Computed values

According to sX-LDA, NdY2O4Cl [P4/mmm] has a largest local spin magnetic moment μ<sub>spin</sub> of 2.679 Bohr magnetons.

At the PET-OMat-S (machine-learned potential) level, BBaPt<sub>3</sub> [P4mm] shows an average volume per atom of 18.0 Å³/atom.

At the PBEsol level, Co<sub>3</sub>Ga<sub>6</sub>Ni<sub>2</sub>Rh [I4/mmm] ((110) biaxial strain, ε = -1.5%) shows a net magnetic moment μ of 0.08 μB per atom.

At the HSE06+D3 level, Br<sub>2</sub>GeLa<sub>2</sub> [P-3m1] (+3.38% shear deformation between [1-100] and [11-20]) shows a nearest-neighbor distance averaged over all atoms of 3.057 angstrom, a shortest Br nearest-neighbour distance of 3.081 angstrom and a d<sub>max</sub> from Br to its first coordination shell of 3.100 angstrom.

At the r²SCAN level, Hf<sub>2</sub>O<sub>8</sub>TiV [Immm] shows an average volume per atom of 11.3 Å³/atom.

At the r²SCAN level, Os2PO5 [I41/amd] (-2% uniaxial strain along [001]) shows a lattice parameter a of 5.455 angstrom, a unit-cell edge length c of 12.51 angstrom, a ρ<sub>calc</sub> of 8.764 g/cm³, a nearest-neighbor distance averaged over all atoms of 1.735 angstrom, a shortest P nearest-neighbour distance of 1.531 angstrom and a d<sub>max</sub> from P to its first coordination shell of 1.531 angstrom.

According to rev-vdW-DF2, S<sub>2</sub>Se<sub>4</sub>Te<sub>4</sub>V<sub>5</sub> [P3m1] has a ρ<sub>calc</sub> of 5.934 g/cm³, a nearest-neighbor distance averaged over all atoms of 2.522 angstrom, a lattice parameter a of 3.423 angstrom, a unit-cell edge length c of 31.57 angstrom and a ⟨d<sub>NN</sub>⟩ (V site, 6-fold coordination) of 2.548 angstrom.

According to MACE-MPA-0 (machine-learned potential), Na<sub>2</sub>O<sub>5</sub>Sn<sub>2</sub> [C2/m] has a lowest zone-center optical phonon frequency (negative if imaginary) of -75.86 1/cm.